Simulation summary

Li3NbO4 in I4/mmm (-1.5% biaxial strain in the (110) plane) was studied in r2SCAN+D3(BJ)-ATM, where its calculated band gap equals 1.56 eV.
Within BEEF-vdW, Mg₂Pd in I4/mmm is found to have a lowest q = 0 optical phonon frequency ν_opt (minus sign if imaginary) of 158.6 1/cm.
RbNaTeI₆ in P312 was studied in HSE06, where its CBM effective mass equals 1.37 m_e.
Within r2SCAN+D3(BJ), Ti2Zn in P63/mmc (remark: doubtful: a missing or small moment may come from starting with too little spin, or none) is found to have a V/N of 15.6 Å³ per atom.
Ga₄PAs₂Sb in I4̄ was studied in PBEsol (remark: without LO-TO splitting), where its top zone-centre optical mode equals 334 1/cm.
Within MACE-MPA-0 (machine-learned potential), VGe in P2₁3 is found to have a lowest q = 0 optical phonon frequency ν_opt (minus sign if imaginary) of 98.02 1/cm.
MoNiAl in P6̄m2 was studied in LDA, where its E_f equals -0.12 eV per atom.
Al4Se3STe2 in C2 was studied in r2SCAN, where its V/N equals 26.0 Å³ per atom.
Mg₂ScPd₃ in P4/mmm (-1.5% uniaxial strain along [110]) was studied in PBEsol, where its lowest q = 0 optical phonon frequency ν_opt (minus sign if imaginary) equals 87.36 1/cm.
Within AM05, SrPdSb in Cmcm (remark: doubtful) is found to have a D(E) averaged from about 0.4 eV below to about 0.4 eV above EF of 0.668 states/eV per atom.
Within PBEsol, MgSnSSe in C2/m is found to have a largest normal-mode wavenumber at the simulation cell's Brillouin-zone center of 324.3 1/cm.
rutile vanadium dioxide in P4₂/mnm was studied in PBEsol+SOC, where its net spin moment equals 0.33 μ_B/atom.
Experiment gives unstrained Ga2O3 (β, C2/m) a band gap of 4.6 eV. beta-Ga2O3 in C2/m (-1.2% biaxial strain in the (100) plane) was studied in HSE06, where its calculated band gap equals 4.28 eV.
Within PBEsol, RhNiCu in P3m1 is found to have a lowest q = 0 optical phonon frequency ν_opt (minus sign if imaginary) of 111.5 1/cm.
Within PET-OMAD-S (machine-learned potential), La₃YS₆ in P3m1 (-0.5% biaxial strain in the (11-20) plane) is found to have a V/N of 25.1 Å³ per atom.
MgCdSTe in R3m was studied in HSE06, where its calculated lowest direct band-gap energy E_dir equals 1.607 eV.
Within PBEsol, PtZnAg₂ in P6̄m2 (on the lattice of PtAuAg2) is found to have a c-axis resistivity–mean free path product of 16.22 10⁻¹⁶ Ω m².
Within PBEsol, In₃SbSe₂ in I4/mmm (+0.8% uniaxial strain along [110]) is found to have an average strain perpendicular to the loading direction of -0.173 %.
InAl₃As₂Sb₂ in Cm was studied in SCAN+rVV10, where its hole effective mass (harmonic mean over directions) equals 0.200 m_e.
Within PET-OMAD-S (machine-learned potential), TiNb₂Mo₅ in I4/mmm is found to have a V/N of 15.8 Å³ per atom.
Ti2SiSn in I-4m2 was studied in PET-OMat-S (machine-learned potential), where its E_f equals -0.35 eV per atom.
Within HSE06, HfZr₂C₃ in P3m1 (-1.6% biaxial strain in the (0001) plane) is found to have a calculated lowest direct band-gap energy E_dir of 0.864 eV, an E_strain of 6.813 meV/atom and a mean in-plane normal stress in the tension-positive convention of -4.303 GPa.
Within MACE-MPA-0 (machine-learned potential), IrIn₂ in C2/m (+1.5% biaxial strain in the (001) plane) is found to have an E_strain of 3.022 meV/atom and a mean in-plane normal stress in the tension-positive convention of 1.515 GPa.
BeZn3Te4 in P-43m (+1.5% biaxial strain in the (001) plane) was studied in PBEsol (remark: without LO-TO splitting), where its top zone-centre optical mode equals 421 1/cm.